DFT results

Compound  Symmetry  System  Theory  Result  expt.
orthorhombic Co5MoTi6  Immm  -  r²SCAN  volume per atom 13.7 A^3/atom  -
monoclinic BaP2Pd3(001) slab  C2/m  -  r²SCAN  work function φ 1.67 eV  -
NdTiGe  P4/nmm  -  GGA-PBEsol  E_f -0.66 eV/atom  -
Sr2BeO3  Cmce  (100) surface  r²SCAN  surface energy 0.94 J/m^2  -
orthorhombic Si2Te  Cmcm  -  r²SCAN+D4  D_calc 3.91 g cm⁻³; E_compound − E_competing phases 56 meV/atom; total density of states (TDOS) at EF 0.07 per eV per atom  -
Ba4Ga3Si  Pmm2  no spin  r²SCAN  volume per atom 34.6 A^3/atom  -
orthorhombic B3FeTa(131) slab  Cmcm  -  r²SCAN  work function φ 4.59 eV  -
rhombohedral HfN2Ti2  R-3m  -  r²SCAN  D_calc 8.28 g cm⁻³; E_compound − E_competing phases 63 meV/atom; cohesive energy (E_coh) 6.67 eV/atom; total density of states (TDOS) at EF 0.32 per eV per atom  -
sulvanite-type copper tantalum selenide  -  -  HSE06 with spin-orbit coupling  difference between the direct and fundamental band gaps (HSE06+SOC) 0.58 eV; spin–orbit lowering of the HSE06 gap Eg 0.05 eV  -
rhombohedral ordered Hf0.5Ti0.5C  R-3m  -  r²SCAN  bulk modulus 250 GPa  -
L21 Co2FeSn  -  -  r²SCAN  volume per atom 13.2 A^3/atom  -
tetragonal AgAs2Ga3Se2  P-4m2  -  AFQMC on cohesion (against r²SCAN)  AFQMC correction to the cohesive energy 0.08 eV/atom  -
orthorhombic B4Fe2Mn  Immm  ISPIN = 1  r²SCAN+rVV10  bulk modulus 322 GPa  -
rhombohedral InF3 (indium fluoride)  R-3c  (01-12) slab  r²SCAN  surface energy 0.78 J/m^2  -
tetragonal Al5FeMn4  P4/mmm  -  r²SCAN  net spin moment 0.00 μ_B/atom  -
rhombohedral Ti3C2H  R3m  -  r²SCAN  net spin moment 0.00 μ_B/atom  -
tetragonal Mo2FeB2 (molybdenum iron boride)  P4/mbm  -  r²SCAN with spin-orbit coupling in second variation  r2SCAN orbital moment on the atom with the largest magnetic moment 0.056 μB  -
monoclinic Fe5GaGe2  P2/c  double counting: fixed, bands: pbesol, kelvin: 600  PBEsol+DMFT at 600 K with a fixed double counting  relative DMFT spectral weight of the magnetic ions at the poorer gap edge (taken as 0 for no gap or a gap set by a wide band) 0.00 %  -
C14 Fe2W  -  -  r²SCAN, at 300 K with vibrations  mean atomic volume at T = 300 K (r²SCAN, lattice vibrations included) 12.97 A^3/atom  -
SrSi2B2O8  Pnma  -  diffusion Monte Carlo on cohesion (with LDA's fixed nodes)  DMC cohesive energy 6.53 eV/atom  -
monoclinic Cd3Mg2S4Te  Cm  -  r²SCAN  E_f -1.07 eV/atom  -
Mn4FeCo3  Immm  -  r²SCAN  bulk modulus 150 GPa  -
tetragonal ordered ZnSe0.2S0.8  I-4m2  -  HSE  calculated Eg^dir 2.96 eV; D_calc 4.31 g cm⁻³; E_compound − E_competing phases 6 meV/atom  -
β-strontium orthosilicate  P21/c  -  r²SCAN  D_calc 4.54 g cm⁻³; E_compound − E_competing phases -59 meV/atom; cohesive energy (E_coh) 6.10 eV/atom  Sr2SiO4 (orthorhombic, Pnma): density 4.506 g/cm³